## Y2Sc3N5 (C2/m)
HSE06 results
remark: without LO-TO splitting
top optical phonon: 623 cm⁻¹

## ordered Cs0.2K0.6Na0.2H (#8)
PBEsol results
highest zone-centre vibration of the computed cell: 775.4 cm⁻¹